formula & space group & method & result \\
\hline
Al1 Si5 Y5 & Cmcm & r²SCAN & volume 21.1 Å³ per atom \\
C26H20N6 & P-1 & r²SCAN+rVV10 & hole mass (at 8° from c) 2.2 m_e; hole mass (at 28° from the normal to the bc plane) 6.0 m_e; hole mass (at 13° from [1−10]) 10 m_e \\
Ge3Ir2Te3 & R-3 & r²SCAN + spin-orbit coupling & r2SCAN gap with the coupling 0.85 eV \\
Ag1 Bi1 Br6 Na2 & R3 & r²SCAN+rVV10 shifted to the HSE06 gap & refractive index at 589 nm (across c) 2.18; refractive index at 589 nm (along c) 2.21 \\
F8 Fe1 Tc2 & P-1 & r²SCAN+U shifted to the HSE06 gap & calculated onset above band gap 0.03 eV; onset of direct absorption at 10 per μm 3.05 eV; direct absorption at 589 nm 0.00 per μm; efficiency of an ideal solar cell 0.5 μm thick by direct absorption 7.2 % \\
Rh9 Sc2 Y1 & R-3m & r²SCAN & volume 16.4 Å³ per atom \\
Sb1 Sc1 Ti1 & I4/mmm & r²SCAN & field gradient Vzz (Sc) -2.25 ×10²¹ V/m²; field gradient's asymmetry (Sc) 0.01; quadrupole coupling size (Sc) 12.0 MHz; highest NQR line (Sc) 2.57 MHz; field gradient Vzz (Ti) -3.05 ×10²¹ V/m²; field gradient's asymmetry (Ti) 0.27 \\
F7 Ge1 Pu1 & P21 & r²SCAN & formation energy -3.33 eV per atom \\
S8O & Pca21 & r²SCAN+rVV10 & field gradient Vzz (O) 12.3 ×10²¹ V/m²; field gradient's asymmetry (O) 0.17; quadrupole coupling size (O) 7.59 MHz; highest NQR line (O) 2.27 MHz \\
Ag1 N1 Sc1 Zr2 & P4/mmm & r²SCAN & quadrupole coupling size (Zr) 63.6 MHz; highest NQR line (Zr) 18.9 MHz; field gradient Vzz (Ag) -1.60 ×10²¹ V/m²; field gradient's asymmetry (Ag) 0.00; field gradient Vzz (N) 0.60 ×10²¹ V/m²; field gradient's asymmetry (N) 0.00 \\
TlNiO3 & Pnma & r²SCAN+U & electrons per atom (filled shells, O 2p) 4.9; band centre from the Fermi level (filled shells, O 2p) -3.03 eV \\
CePmCl5 & P21/m & r²SCAN+U & volume 27.2 Å³ per atom \\
LaPdSb3 & Pbcm & r²SCAN+rVV10 & electrons per atom (filled shells, Sb 5s) 1.6; band centre from the Fermi level (filled shells, Sb 5s) -9.34 eV; electrons per atom (filled shells, Sb 5p) 3.3; band centre from the Fermi level (filled shells, Sb 5p) -2.90 eV \\
Ca3Ni7B2 & R-3m & r²SCAN & bulk modulus 114 GPa \\
Ba1 Ni1 Si1 & Cmce & r²SCAN & nearest neighbours (Ni–Si) 2.21 Å; nearest neighbours (Ba–Si) 3.40 Å \\
Cs2TaI4Br2 & C2/m & r²SCAN+rVV10 & electrons per atom (filled shells, Cs 5p) 6.0; band centre from the valence band top (filled shells, Cs 5p) -8.53 eV; electrons per atom (filled shells, Ta 5d) 3.6; electrons per atom (filled shells, I 5p) 5.4; band centre from the valence band top (filled shells, I 5p) -2.61 eV; electrons per atom (filled shells, Br 4p) 5.4 \\
Al8 Ir2 Zn1 & C2/m & r²SCAN & field gradient Vzz (Zn) 3.34 ×10²¹ V/m²; field gradient's asymmetry (Zn) 0.26; quadrupole coupling size (Zn) 9.87 MHz; highest NQR line (Zn) 2.92 MHz \\
C8H10BLiO10 & P-1 & r²SCAN+rVV10 & electron mass (at 15° from [110]) 28 m_e \\
anhydrite (CaSO4) & Cmcm & r²SCAN & electron effective mass 0.53 electron masses \\
Ti4SnC2Te & P-6m2 & r²SCAN & reflectance (450 nm) 43 %; reflectance (550 nm) 46 %; reflectance (633 nm) 46 %; reflectance (650 nm) 47 % \\
Ag4 Ba1 Sb3 & P4/mmm & r²SCAN+rVV10 & states at the Fermi level per eV per atom of its element (Ba 5d) 0.21; states at the Fermi level per eV per atom of its element (Ag 4d) 0.081; states at the Fermi level per eV per atom of its element (Sb 5s) 0.022; states at the Fermi level per eV per atom of its element (Sb 5p) 0.52 \\
Rh4 Ti3 Zn1 & P4/mmm & r²SCAN & wavelength (dip in reflectance) 660 nm; reflectance (dip in reflectance) 46 % \\
F12 In4 Na1 & I4/mmm & r²SCAN & nearest neighbours (In–F) 2.10 Å; nearest neighbours (Na–F) 2.48 Å \\
Eu3 Ni6 Si2 & Im-3m & r²SCAN & magnetic moment 0.00 μB per atom \\